wurtzite CuCl [P63mc] was studied in DD-r²SCANH with spin-orbit coupling, where its excess of the least direct gap over the band gap by DD-r2SCANH equals 0.00 eV.
GaGe₂AsH₂Cl₂ [P3m1, #156] was studied in DD-r²SCANH with spin-orbit coupling, where its excess of the least direct gap over the band gap by DD-r2SCANH equals 0.00 eV.
Within DD-r²SCANH with spin-orbit coupling, Ba(IO₃)₂ (barium iodate) [Cc, #9] is found to have an excess of the least direct gap over the band gap by DD-r2SCANH of 0.09 eV.
Within DD-r²SCANH with spin-orbit coupling, Zn₁₅In₂P₁₂ [C2/c, #15] is found to have an excess of the least direct gap over the band gap by DD-r2SCANH of 0.00 eV.